Simulation summary

With HSE06 on r2SCAN geometries, we obtain for (100) cleavage of InAs (F-43m) (cut between atomic planes 1.53 Å apart, with In outermost on one side and As on the other) (remark: not checked against measurements; the clean faces are a reconstruction, which may need heat to form; may depend on the slab's thickness) a relaxed work of separation W_sep in the 1×1 surface cell (both surfaces combined) of 2.65 J m-2.